Calculated properties

## cubic AgMo₃ (Pm3̄m)
DFT (PBEsol) results
atomic volume: 15 Å³/atom

## NaCl, -0.75% isotropic strain within the (001) plane
SevenNet-0+D3(BJ) (machine-learned potential) results
energy difference ΔE with respect to the unstrained lattice: 0.541 meV per atom
average in-plane stress (tensile positive): -0.545 GPa